DFT results

According to the study of a defect (r2SCAN+rVV10, against HSE06's band edges, with one trapped carrier's self-interaction removed), Ge at the As position (Ge$_{\mathrm{As}}$) in Al$_7$As$_6$LiS$_2$ (Pbam, #55) has a defect formation energy at mid-gap under the most favorable growth conditions of 0.29 eV. According to r2SCAN with spin-orbit coupling, AsIn$_{15}$IrO$_{64}$V$_{15}$ (P1, #1) has a r2SCAN valence-band split-off energy of 0.511 eV, a r²SCAN spin-splitting energy ΔE at the VBM of 13 meV, a r²SCAN linear spin-splitting constant α$_{VBM}$ of 0.09 eV Å, a Rashba contribution to the spin texture at the valence band edge (r2SCAN) of 14 % and a uniaxial share of the spin texture around the valence band maximum, calculated with r2SCAN of 93 %. According to r2SCAN+rVV10, AgI$_4$Tl$_3$ (Pmmn, #59) has a magnetization M of 0.00 μB per atom. At the r2SCAN level, Al$_2$O$_6$SrTh (R32, #155) shows a magnetization M of 0.00 μB per atom. At the HSE06 level, barium pentatitanate (P2$_1$/c, #14) shows a calculated min. direct gap of 4.29 eV and a calculated electronic band gap E$_g$ with SOC included of 4.29 eV. According to r2SCAN, CoLa$_2$ (I4/mcm, #140) has a shear modulus G of 17 GPa and a Young's modulus of elasticity of 45 GPa. According to r2SCAN+rVV10, Be$_2$MgTe$_4$Zn (P2$_1$, #4) has a calculated band-gap energy of 2.35 eV. According to r2SCAN, a neutral N vacancy in TiVRe10N6 (R3m) (N-rich) has a formation enthalpy of 0.41 eV.